Computed values

When RbCsY2Se4 (space group P-6m2) is calculated with LDA (VWN), the mean electron mass is 0.52 m_e. When RhBiCl6 (space group C2) is calculated with HSE06+D3(BJ), the mean electron mass is 1.45 m_e. When MgKBN2 (space group I-4m2) is calculated with DFT (PBEsol), the mean electron mass is 0.46 m_e. When AgGaP2Se5S (space group P1) is calculated with HLE17, the mean electron mass is 0.31 m_e.